compound, symmetry, method, number of electrons in occupied 5p states per Te atom, normalized first moment of the occupied Te 5p projected density of states about E_F [eV], number of electrons in occupied 3p states per S atom, normalized first moment of the occupied S 3p projected density of states about E_F [eV]
Sc8CTe3S3, No. 166, r2SCAN, 4.7, -3.99, 4.7, -5.60